Computed values

A freestanding NW (wire axis ∥ [0001], D = 0.65 nm) of Ta$_{2}$N (tantalum heminitride) (space group P-3m1) (12 atoms per unit cell, composition Ta$_{8}$N$_{4}$) was studied in RPBE on rescaled r²SCAN geometries (remark: not checked against measurements), where its formation energy per atom relative to the parent bulk crystal at 0 K equals 1.334 eV/atom and its (E − E$_{bulk}$)/A at 0 K (A the nominal surface area) equals 2.54 J/m^2.